Simulation summary

At the r²SCAN level, Cd2SnSe4 in I-4 shows a conduction-band effective mass of 0.14 m_0. According to r²SCAN, MgCd2HgTe4 in P3m1 has a conduction-band effective mass of 0.08 m_0. According to LDA, GaGeO$_3$ in P$\bar{3}$1m has a conduction-band effective mass of 0.26 m_0. At the PBEsol level, the lanthanum yttrium oxide LaYO$_3$ in C2/m (remark: doubtful) shows a conduction-band effective mass of 1.34 m_0. At the optB88-vdW level, a two-dimensional (2D) nanosheet of AlCl₃ (aluminium chloride) in R-3 (3-layer-thick film) shows a conduction-band effective mass of 1.62 m_0. At the GAM level, a two-dimensional structure of magnesium iodide MgI$_2$ in P3m1 (number of layers: 4) shows a conduction-band effective mass of 0.41 m_0. At the r²SCAN level, the scandium indium nitride ScIn$_2$N$_3$ in P3m1 shows a conduction-band effective mass of 0.16 m_0. At the PBEsol level, RbKZnSi in Amm2 shows a conduction-band effective mass of 0.70 m_0. According to HSE06, Ba$_3$SeTe$_2$ in P$\bar{3}$m1 has a conduction-band effective mass of 0.38 m_0. According to PBEsol, CaMgF4 in P4/mmm has a conduction-band effective mass of 0.53 m_0. At the PBEsol level, the barium strontium oxide Ba$_5$SrO$_6$ in C2/m (remark: doubtful) shows a conduction-band effective mass of 0.50 m_0. At the HSE06 level, ordered Cs$_{0.5}$K$_{0.5}$S$_{0.5}$Se$_{0.5}$ in P3m1 shows a conduction-band effective mass of 0.43 m_0.